Calculated properties

Crystal & Case & Theory & Remark & Valence band edge referenced to the upper vacuum level [eV] & Conduction band edge E$_c$ relative to the vacuum level on the upper side [eV] \\
\hline
5-layer stack of WS2 in AbA CaC BcB CaC AcA stacking & stacking notation starts at the bottom, capitals mark anions & LDA & not checked against measurements & -5.297 & -4.345 \\
5-layer stack of WSe2 in AbA CaC AbA BaB AcA stacking & stacking notation starts at the bottom, capitals mark anions & LDA & not checked against measurements & -5.140 & -4.180 \\